- Co₃Cr₃O₈ (R-3m, No. 166): r2SCAN largest spin moment on one atom 2.850 μB
- V₂S₃Se, free-standing 2D crystal, in-plane strain: +4%, biaxial: r2SCAN largest spin moment on one atom 1.164 μB, energy relative to the unstrained cell 37.11 meV/atom, mean in-plane stress, positive in tension 4.641 N/m
- Ni₂V₂Ta₂C (I-4m2, No. 119): PBE largest spin moment on one atom 0.000 μB
- CoCdF₄ (Cmmm, No. 65): HSE06 largest spin moment on one atom 2.783 μB